Calculated properties

DFT-r2SCAN gives an interstitial molybdenum atom in corundum (aluminum oxide) (lowest-energy structure taken separately for each charge) (remark: not checked against measurements) a lowest principal value of the elastic dipole (positive if it expands the crystal) (charge 0) of 29.0 eV, a middle principal value of the elastic dipole (positive if it expands the crystal) (charge 0) of 29.9 eV and a highest principal value of the elastic dipole (positive if it expands the crystal) (charge 0) of 29.9 eV.
DD-r2SCAN predicts that arsenic at the silicon position paired with fluorine at the carbon position in 4H-silicon carbide [P6$_{3}$mc, no. 186] (lowest-energy structure taken separately for each charge) (remark: not checked against measurements) has a lowest principal value of the elastic dipole (positive if it expands the crystal) (charge +2, Fermi level at the valence band top) of 1.1 eV, a middle principal value of the elastic dipole (positive if it expands the crystal) (charge +2, Fermi level at the valence band top) of 8.3 eV and a highest principal value of the elastic dipole (positive if it expands the crystal) (charge +2, Fermi level at the valence band top) of 22.7 eV.
DFT-HSE06 gives an interstitial calcium atom in gallium(III) nitride (most stable configuration on the diffusion path) (remark: not checked against measurements) a lowest principal value of the elastic dipole (positive if it expands the crystal) (charge +2, Fermi level at the valence band top) of 17.5 eV, a middle principal value of the elastic dipole (positive if it expands the crystal) (charge +2, Fermi level at the valence band top) of 27.7 eV and a highest principal value of the elastic dipole (positive if it expands the crystal) (charge +2, Fermi level at the valence band top) of 27.7 eV.
DFT-PBEsol gives an interstitial carbon atom in HZO [Pc, no. 7] (ordered alloy, lowest-energy configuration along the migration path) (remark: a rival form or path lies close; not checked against measurements) a lowest principal value of the elastic dipole (positive if it expands the crystal) (charge -2, Fermi level at the valence band top) of 6.1 eV, a middle principal value of the elastic dipole (positive if it expands the crystal) (charge -2, Fermi level at the valence band top) of 18.3 eV and a highest principal value of the elastic dipole (positive if it expands the crystal) (charge -2, Fermi level at the valence band top) of 21.5 eV.